monoclinic ordered In$_{0.5}$Al$_{0.5}$F$_2$ (C2/c, No. 15)
functional: r2SCAN meta-GGA
remark: has imaginary modes
most negative phonon frequency: -37 cm-1
highest phonon frequency ω$_{max}$: 757 cm-1
highest LO phonon frequency at Γ: 756 cm-1

NbVS4 (Cmm2)
functional: r2SCAN+rVV10
remark: has imaginary modes
most negative phonon frequency: -21 cm-1
highest phonon frequency ω$_{max}$: 419 cm-1
highest LO phonon frequency at Γ: 411 cm-1

tetragonal Ba$_2$ZrSe$_4$ (barium zirconium selenide) (I4/mmm, No. 139)
functional: r2SCAN+rVV10
remark: has imaginary modes
most negative phonon frequency: -32 cm-1
highest phonon frequency ω$_{max}$: 307 cm-1
highest LO phonon frequency at Γ: 307 cm-1

trigonal Sr$_3$P$_2$O$_2$S$_6$ (P-3m1, No. 164)
functional: r2SCAN meta-GGA
remark: has imaginary modes
most negative phonon frequency: -81 cm-1
highest phonon frequency ω$_{max}$: 1146 cm-1
highest LO phonon frequency at Γ: 1146 cm-1

Ge-fresnoite (barium titanium germanate) (P4bm, No. 100)
functional: r2SCAN meta-GGA
remark: has imaginary modes
most negative phonon frequency: -52 cm-1
highest phonon frequency ω$_{max}$: 941 cm-1
highest LO phonon frequency at Γ: 935 cm-1

orthorhombic ordered SbTe$_{0.5}$Se$_{2.5}$ (Cmcm, No. 63)
functional: r2SCAN+rVV10
remark: has imaginary modes
most negative phonon frequency: -81 cm-1

YMnInSe3 (Cmcm)
functional: r2SCAN+rVV10
remark: has imaginary modes
most negative phonon frequency: -17 cm-1
highest phonon frequency ω$_{max}$: 264 cm-1
highest LO phonon frequency at Γ: 263 cm-1

orthorhombic SrMgZn$_2$F$_8$ (strontium magnesium zinc fluoride) (Cmmm, No. 65)
functional: r2SCAN meta-GGA
remark: has imaginary modes
most negative phonon frequency: -49 cm-1
highest phonon frequency ω$_{max}$: 571 cm-1
highest LO phonon frequency at Γ: 571 cm-1

rhombohedral TiW(PO$_4$)$_3$ (R3c, No. 161)
functional: r2SCAN+U
remark: has imaginary modes
most negative phonon frequency: -242 cm-1
highest phonon frequency ω$_{max}$: 1279 cm-1

In2Cr2F7 (Cmmm)
functional: r2SCAN+U+rVV10
remark: has imaginary modes
most negative phonon frequency: -231 cm-1

Bi2Te3 (C2/m)
functional: r2SCAN+rVV10
remark: has imaginary modes
most negative phonon frequency: -15 cm-1
highest phonon frequency ω$_{max}$: 146 cm-1

cubic barium yttrium niobate (Ba$_2$YNbO$_6$) (Pn-3, No. 201)
functional: r2SCAN meta-GGA
remark: has imaginary modes
most negative phonon frequency: -76 cm-1
highest phonon frequency ω$_{max}$: 807 cm-1

rhombohedral HfNb$_3$(PO$_4$)$_6$ (R3, No. 146)
functional: r2SCAN meta-GGA
remark: has imaginary modes
most negative phonon frequency: -166 cm-1

orthorhombic K$_3$Sm(BO$_3$)$_2$ (Pnma, No. 62)
functional: r2SCAN meta-GGA
remark: has imaginary modes
most negative phonon frequency: -25 cm-1
highest phonon frequency ω$_{max}$: 1405 cm-1
highest LO phonon frequency at Γ: 1405 cm-1

tetragonal Li$_4$NbO$_4$ (lithium niobium oxide) (I4/m, No. 87)
functional: r2SCAN meta-GGA
remark: has imaginary modes
most negative phonon frequency: -283 cm-1

monoclinic La$_4$AuO$_7$ (lanthanum gold oxide) (C2/m, No. 12)
functional: r2SCAN meta-GGA
remark: has imaginary modes
most negative phonon frequency: -273 cm-1

orthorhombic lanthanum gadolinium oxide (LaGdO$_3$) (Pnma, No. 62)
functional: r2SCAN meta-GGA
remark: has imaginary modes
most negative phonon frequency: -45 cm-1
highest phonon frequency ω$_{max}$: 598 cm-1

NbCu2SmSr2O8 (I4/mcm)
functional: r2SCAN meta-GGA
remark: has imaginary modes
most negative phonon frequency: -88 cm-1
highest phonon frequency ω$_{max}$: 855 cm-1

orthorhombic Bi$_2$MoO$_6$ (bismuth molybdenum oxide) (Cmce, No. 64)
functional: r2SCAN meta-GGA
remark: has imaginary modes
most negative phonon frequency: -362 cm-1
highest phonon frequency ω$_{max}$: 921 cm-1

monoclinic SrCa$_2$MoO$_6$ (strontium calcium molybdenum oxide) (P2$_1$/c, No. 14)
functional: r2SCAN meta-GGA
remark: has imaginary modes
most negative phonon frequency: -67 cm-1
highest phonon frequency ω$_{max}$: 778 cm-1

CsNiPO4·6H2O (F-43m)
functional: r2SCAN+U
remark: has imaginary modes
most negative phonon frequency: -103 cm-1
highest phonon frequency ω$_{max}$: 3395 cm-1

orthorhombic La$_2$BiAsO$_6$ (Cmc2$_1$, No. 36)
functional: r2SCAN meta-GGA
remark: has imaginary modes
most negative phonon frequency: -67 cm-1
highest phonon frequency ω$_{max}$: 716 cm-1
highest LO phonon frequency at Γ: 711 cm-1

RhO(SO4) (C2/c)
functional: r2SCAN meta-GGA
remark: has imaginary modes
most negative phonon frequency: -286 cm-1

MgTaF6 (C2/m)
functional: r2SCAN meta-GGA
remark: has imaginary modes
most negative phonon frequency: -24 cm-1
highest phonon frequency ω$_{max}$: 680 cm-1

tetragonal strontium aluminum tantalate (Sr$_2$AlTaO$_6$) (P4/mmm, No. 123)
functional: r2SCAN meta-GGA
remark: has imaginary modes
most negative phonon frequency: -158 cm-1
highest phonon frequency ω$_{max}$: 985 cm-1
highest LO phonon frequency at Γ: 822 cm-1

cubic CsTlF$_3$ (cesium thallium fluoride) (Fm-3m, No. 225)
functional: r2SCAN meta-GGA
remark: has imaginary modes
most negative phonon frequency: -56 cm-1
highest phonon frequency ω$_{max}$: 442 cm-1

tetragonal Ca$_3$W$_2$N$_6$ (calcium tungsten nitride) (I4/mmm, No. 139)
functional: r2SCAN meta-GGA
remark: has imaginary modes
most negative phonon frequency: -135 cm-1
highest phonon frequency ω$_{max}$: 992 cm-1

orthorhombic vanadium metal (V) (Pmma, No. 51)
functional: r2SCAN meta-GGA
remark: has imaginary modes
most negative phonon frequency: -72 cm-1
highest phonon frequency ω$_{max}$: 333 cm-1

cubic lanthanum aluminum oxide (Pm-3m, No. 221)
functional: r2SCAN meta-GGA
remark: has imaginary modes
most negative phonon frequency: -106 cm-1
highest phonon frequency ω$_{max}$: 787 cm-1
highest LO phonon frequency at Γ: 741 cm-1

Ba3CaTiWO9 (P63mc)
functional: r2SCAN meta-GGA
remark: has imaginary modes
most negative phonon frequency: -75 cm-1
highest phonon frequency ω$_{max}$: 856 cm-1
highest LO phonon frequency at Γ: 856 cm-1

tetragonal strontium zirconium oxide (SrZrO$_3$) (P4/mbm, No. 127)
functional: r2SCAN meta-GGA
remark: has imaginary modes
most negative phonon frequency: -111 cm-1
highest phonon frequency ω$_{max}$: 809 cm-1

monoclinic BaAg$_2$GeSe$_2$S$_2$ (C2, No. 5)
functional: r2SCAN+rVV10
remark: has imaginary modes
most negative phonon frequency: -17 cm-1
highest phonon frequency ω$_{max}$: 402 cm-1
highest LO phonon frequency at Γ: 402 cm-1